Calculated properties

a-Ga2O3, Ga atom (bonded to 5 O; 3.81 Å from the defect) at interstitial H (charge -1; as H on metal; nearest metals Ga at 1.5 Å, Ga at 2.9 Å, Ga at 2.9 Å, Ga at 3.0 Å and Ga at 3.3 Å) by r²SCAN (remark: such values missed their lab check; a learned potential made the glass; usually not the lowest form at this charge; the sign means little, as η is near 1) → quadrupole coupling C_Q of ⁷¹Ga 22.6 MHz, field-gradient asymmetry η 0.95
gas-phase reaction SiCl(NMe2)3 → Si(NMe2)3 + Cl by a collision-limit estimate on ωB97M(2)//PBE0-D3(BJ) (remark: not checked against measurements) → log10 of an upper bound on the high-pressure rate constant in s⁻¹ (200 °C) -37.9, log10 of an upper bound on the high-pressure rate constant in s⁻¹ (300 °C) -28.3, log10 of an upper bound on the high-pressure rate constant in s⁻¹ (400 °C) -21.5